Calculated properties

At the r²SCAN + Landauer transport level, Mg at the Σ5 (310)[001] symmetric tilt boundary in body-centred cubic Mo (substituted for Mo, areal solute concentration 6.37 atoms/nm²) (remark: this method missed its lab check on pure metals' clean boundaries; the solute changed the boundary's structure; may not be converged) shows an additional specific resistance due to the solute of 0.869 fΩ m², a resistance-area product of 1.54 fΩ m², a mean electron reflectance of 65.3 % and a Landauer conductance per unit area of 0.4253 ×10¹⁵ S/m². According to rev-vdW-DF2//r²SCAN+rVV10, Si2H6 adsorbed on bare rutile SnO2(110) (coverage 0.78 per nm², reacted: split into 2 × SiH3 (on O), 1 Si-Si bond opened) (remark: not checked against measurements; electrons probably enter the slab's conduction band, so it's sensitive to the cell and method; depends on the slab's thickness; other products may be lower) has a reactive adsorption energy from the gas (negative if exothermic) of -4.20 eV. At the RPBE level, the B-for-Si substitution at the CoSi2(111)/3C-SiC(111) coincidence-lattice interface with Si/Si terminations (1.10 nm² of interface per solute atom, surface cell ratio 9:13, relative rotation 13.9°, residual SiC strain 1.5% / 1.5%) (remark: not checked against measurements; an idealized interface, with no sites tried inside the SiC; the solute relaxes over 1 Å off that site) shows an E_seg,min (from a substitutional site in bulk CoSi2, negative if bound) of -0.87 eV. At the DFT-HSE06 level, a vacancy of Zn next to interstitial H in InGaZnO4 in P2/m (Ga and Zn ordered in rows, charge 0, spin 1/2, about C1 symmetry, nucleus: Zn with 4 O at 1.97 to 2.00 Å, 2.0 Å from the atom with the most spin) (remark: this charge is never the stable one) shows a CQ(⁶⁷Zn) of 10.4 MHz, an EFG asymmetry parameter η of 0.69, a net unpaired spin inside the atomic Voronoi polyhedron of -0.001 electrons, a s-orbital spin population in the atom's PAW sphere of -0.004 electrons, a l = 1 component of the spin population in the atom's PAW sphere of -0.006 electrons and an atomic d spin population ρd (PAW sphere) of 0.008 electrons. According to DFT-r2SCAN, Si-site W (WSi) in zinc-blende Si0.5Ge0.5 in F-43m (ordered compound, not a random alloy, M_tot(q = 0) = 2 μB, M_tot(q = -1) = 1 μB) (remark: the same atoms are lower as another defect; the spin is unsure; one charge would lose its carrier to a band) has a mass-weighted structural difference ΔQ = (Σ mi ΔR_i²)^½ between charge states 0 and -1 of 0.79 amu^½ Å and a peak atomic displacement for the 0/-1 charge-state pair of 0.03 Å. According to r²SCAN+rVV10, the reaction SiH4(g) + H* → SiH3* + H2(g) (exchange with a surface group; the molecule's Si atom gives one of its own H atoms to the leaving group, and takes the surface's) at a surface Si atom at a step's edge on H-covered Si(001)-2×1 with unrebonded SB steps (4.73 nm² cell) has a d(Si–Si) at the TS (bond formed) of 3.74 Å, a d(Si–H) at the TS (bond formed) of 2.79 Å, a d(H–H) at the TS (bond formed) of 1.14 Å, a length of the shortest of 3 scissile Si–H bonds in the TS geometry of 1.50 Å, a TS bond length r(Si–H), longest of 3 bonds broken in the reaction of 1.64 Å and a lower limit of the transition-state imaginary frequency of 1059 cm-1. According to r²SCAN with spin–orbit coupling, CaAg in Cmcm (after r2SCAN structural relaxation, unit cell with a < c < b) has an average carrier speed at the Fermi level of 7.02 ×10⁵ m/s. At the PBE0-D3(BJ) level, gaseous SbH2(NEt2) shows a permanent dipole moment of 0.72 D, an ε_HOMO of -6.19 eV, a calculated E_gap (HOMO-LUMO) of 5.72 eV, an E_ZPVE of 399.8 kJ/mol, a standard absolute molar entropy, 298 K of 399 J/(mol K) and a harmonic wavenumber of the most intense infrared absorption of 1885 cm-1. According to transition-state theory on rev-vdW-DF2//r²SCAN+rVV10 (no better than guessing on published processes), the initial uptake of tricarbonyl(2,3-dimethylbutadiene)ruthenium with no inhibitor on clean Ru(0001) vs. amorphous Ta2O5 with 4.7 OH/nm² (p_precursor = 10 Pa) (remark: this method missed its lab check on sticking probabilities; first steps on ideal surfaces, not a film's selectivity; one patch of a glass that a learned potential made; the limits are for a further step that takes 1 s or no time; the slab has a lower form; this approach missed its lab check on selectivity; uptake on Ru(0001) may be too high; uptake on Ta2O5 may be too low) has a lower bound on the base-10 logarithm of the uptake rate on Ru(0001) relative to Ta2O5 at 150 °C of 5.6, a lower bound on the base-10 logarithm of the uptake rate on Ru(0001) relative to Ta2O5 at 250 °C of 5.8, a lower bound on the base-10 logarithm of the uptake rate on Ru(0001) relative to Ta2O5 at 350 °C of 5.9, a maximum log10 ratio of uptake rates, Ru(0001) over Ta2O5, at 150 °C (upper bound) of 8.9, a maximum log10 ratio of uptake rates, Ru(0001) over Ta2O5, at 250 °C (upper bound) of 10.9 and a maximum log10 ratio of uptake rates, Ru(0001) over Ta2O5, at 350 °C (upper bound) of 12.0. At the r²SCAN ΔSCF on HSE06 geometries level, a Hf atom (bonded to 6 O at 2.07 to 2.32 Å; 1.9 Å from the defect's centre; 1.4 Å into the orthorhombic Hf0.5Zr0.5O2 from the interface) at an O vacancy (charge 0; 0.4 Å into the orthorhombic Hf0.5Zr0.5O2 from the interface) in a stack of amorphous SiO2 with an orthorhombic Hf0.5Zr0.5O2(100) overlayer (remark: atoms' shifts narrowly missed their lab check; one small model of the interface; the alloy is an ordered stand-in; the frozen core made Hf's shifts 21% too large in test molecules) shows a core-level Hf 4f binding-energy shift (relative to the mean line inside the orthorhombic Hf0.5Zr0.5O2 without the defect) of -0.68 eV. At the PBEsol ΔSCF on r²SCAN+rVV10 geometries level, a C atom (in C2H6Si; bonded to 3 H and Si; one of 2 alike) of the adsorbed product of the step SiMe3* → SiMe2* + Me* (earlier: SiMe3(NMe2) dissociates at its bond to NMe2) on clean Co(0001) surface (1.19 nm⁻² coverage) (remark: its lab check passed, but had no case like this; the product may have lower forms) shows a C 1s binding energy (referenced to the Fermi level, calibrated to one measured line) of 283.84 eV. According to RPBE on rescaled r²SCAN geometries, interstitial Cl (Cl_i) diffusion in Ta2N (ditantalum nitride) in P-31m (in its equilibrium configuration Cl kicks out a host N atom and occupies its site) (remark: not checked against measurements; the lowest interstitial has a host atom off its site, which may take a high barrier to reach; the small cell strains the saddle, raising its energy; reaching this path from the most stable site may cost more) has an Em in the (001) plane (w/o ZPE) of 0.55 eV and a diffusion barrier in the (001) plane with r2SCAN zero-point correction of 0.54 eV.